Computed values

According to r2SCAN on HSE06 geometries, magnesium on the boron site in h-boron nitride (at the measured lattice, charge 0, spin 1/2, about C1 symmetry, nucleus: N with 3 B at 1.44 to 1.45 Å, 2.4 Å from the atom with the most spin, mean of 2 alike) (remark: in a test radical the isotropic part was over 25% off the all-electron value) has an isotropic part of the nitrogen-14 hyperfine tensor of 9.55 MHz and a ¹⁴N anisotropic hyperfine constant b (A∥ = a + 2b) of 2.61 MHz.